Within ωB97M-V//ωB97X-D3(BJ), the gas-phase ligand exchange WCl6 + AlH(CH3)2 → WHCl5 + Al(CH3)2Cl is found to have an Eckart tunneling correction factor for the highest transition state at 100 °C of 1, an Eckart tunneling correction factor for the highest transition state at 200 °C of 1, an Eckart tunneling correction factor for the highest transition state at 300 °C of 1 and an Eckart tunneling correction factor for the highest transition state at 400 °C of 1.

the homogeneous gas-phase silylation step AlH(CH3)2 + Si2Cl6 → AlH(SiCl3)(CH3) + SiCl3CH3 was studied in ωB97M-V//ωB97X-D3(BJ), where its Eckart tunneling correction factor for the highest transition state at 100 °C equals 1, its Eckart tunneling correction factor for the highest transition state at 200 °C equals 1, its Eckart tunneling correction factor for the highest transition state at 300 °C equals 1 and its Eckart tunneling correction factor for the highest transition state at 400 °C equals 1.

Within ωB97M-V//ωB97X-D3(BJ), the gas-phase reaction MoO2Br2 + Si(OOH)(OSiH3)3 → MoO(OOSi(OSiH3)3)(OH)Br2 (second reactant: a molecular model of a hydroperoxide; surface modeled: silica) (remark: another of the model's groups binds in the highest saddle, which may lie too low) is found to have an Eckart tunneling correction factor for the highest transition state at 100 °C of 3.3, an Eckart tunneling correction factor for the highest transition state at 200 °C of 2, an Eckart tunneling correction factor for the highest transition state at 300 °C of 1.6 and an Eckart tunneling correction factor for the highest transition state at 400 °C of 1.4.

Within ωB97M-V//ωB97X-D3(BJ), the gas-phase reaction Hf(CH3O)(MeCp)2(CH3) + HOSiH2OSiH2OH → Hf(OSiH2OSiH2OH)(CH3O)(MeCp)(CH3) + MeCpH (second reactant: a molecular model of a pair of neighbouring silanols; surface modeled: silica; MeCpH: 1-methylcyclopentadiene) is found to have an Eckart tunneling correction factor for the highest transition state at 100 °C of 2.7, an Eckart tunneling correction factor for the highest transition state at 200 °C of 1.8, an Eckart tunneling correction factor for the highest transition state at 300 °C of 1.5 and an Eckart tunneling correction factor for the highest transition state at 400 °C of 1.4.